Calculated properties

Crystal; Symmetry; System; Functional; Remark; Result
B2 ruthenium aluminide; Pm3̄m; -; r2SCAN+SOC; -; "DOS within ~0.2 eV of EF 0.749 states/eV per atom; Fermi-surface average of vF 5.748 10⁵ m/s"
CaPd₂PSi; I4mm; at the lattice parameters of CaPd₂PAs; GGA-PBEsol; -; "DOS within ~0.2 eV of EF 0.459 states/eV per atom; direction-averaged Drude plasma frequency 4.272 eV; basal-plane Drude plasma energy ħω_p 3.786 eV; intraband plasma energy for polarisation parallel to the c axis 5.106 eV; orientation-averaged ρλ product 14.68 10⁻¹⁶ Ω m²; basal-plane resistivity scaling figure of merit (ρ0λ) 17.95 10⁻¹⁶ Ω m²"
Pt2S2SeTe; Pm; +1.5% shear strain between [010] and [100]; r2SCAN+D3(BJ); -; "DOS within ~0.2 eV of EF 0.177 states/eV per atom; ΔE vs. the undeformed cell 0.534 meV/atom; τ_shear 0.543 GPa"
BaRu2GeAs; I4mm; -; r2SCAN+SOC; -; DOS within ~0.2 eV of EF 0.454 states/eV per atom
MoNbW₂C₂; Pm; -; OFR2; -; DOS within ~0.2 eV of EF 0.413 states/eV per atom
Zn₃InSnSe₂; R3̄m; at the lattice parameters of Ni₃InSnSe₂; SG4; -; DOS within ~0.2 eV of EF 0.180 states/eV per atom
zirconium monosulfide (ZrS); P4/nmm; -; optB88-vdW; -; DOS within ~0.2 eV of EF 0.714 states/eV per atom
YPdP; P6₃/mmc; -; HISS; doubtful: the k-mesh, or the interpolation on it, may be too coarse; DOS within ~0.2 eV of EF 0.239 states/eV per atom
VRh2; Cmcm; -; DFT-LDA; -; DOS within ~0.2 eV of EF 1.138 states/eV per atom
Hf₂Ti₂C; P3̄m1; at the lattice parameters of Hf₂Ti₂O; LAK; -; DOS within ~0.2 eV of EF 0.632 states/eV per atom
Hf₃TiCN₃; Amm2; -; rev-vdW-DF2; -; DOS within ~0.2 eV of EF 0.306 states/eV per atom
V2Te; P4/nmm; on the lattice of Ta2Te; DFT-LDA; -; DOS within ~0.2 eV of EF 1.036 states/eV per atom
Au₂AgZn; P4/mmm; -; WC; -; "DOS within ~0.2 eV of EF 0.268 states/eV per atom; Fermi-surface average of vF 11.43 10⁵ m/s"
NbMo2SiC4; P3m1; -; optB86b-vdW; -; DOS within ~0.2 eV of EF 0.127 states/eV per atom
Ge₂Si₂C; R3m; (0001) biaxial strain, ε = -1.2%; GGA-PBEsol; -; "DOS within ~0.2 eV of EF 0.168 states/eV per atom; ΔE vs. the undeformed cell 2.216 meV/atom; mean in-plane stress σ∥ (positive = tensile) -1.538 GPa"
BaLaNi2As2; P-3m1; -; AM05; -; DOS within ~0.2 eV of EF 0.593 states/eV per atom